Computed values

* SrNb2O6 [P2_1/c], F on the O site, site 4e at 0.25 0.14 0.37: r2SCAN with HSE06 band edges (remark: further charges may be stable) (+1/0) defect level below the bottom of the conduction band 0.33 eV
* ZnAu2F8 [P2_1/c], H in an interstitial position: r2SCAN with HSE06 band edges (0/-1) defect level below the bottom of the conduction band 0.40 eV
* BiMgVO5 [P2_1/c], Cr on the Mg site: r2SCAN with HSE06 band edges (remark: further charges may be stable) (+1/0) defect level below the bottom of the conduction band 0.73 eV
* CaTiSiO5 [C2/c], Nb on Ti's site: r2SCAN with HSE06 band edges (remark: further charges may be stable) (+1/0) defect level below the bottom of the conduction band 0.71 eV